formula & symmetry & functional & mean spacing of the layers [Å] \\
\hline
PtZrS2Se2 & Pm & PBE+D3(BJ) & 5.766 \\